[DFT-r2SCAN] trigonal Ta2N (ditantalum nitride) in P-31m, #162, bromine trapped by the tantalum vacancy, Br coordinated by 7 Ta and 4 N (remark: not checked against measurements; the lowest interstitial has a host atom off its site, which may take a high barrier to reach; in the undisturbed crystal it would dissolve less, bind to vacancies more strongly and perhaps move faster; the small cell strains the interstitial, raising its energy): E_b of interstitial Br to the vacancy (no ZPE, E_b > 0 for attraction) = 5.82 eV, E_b of interstitial Br to the vacancy (with ZPE, E_b > 0 for attraction) = 5.83 eV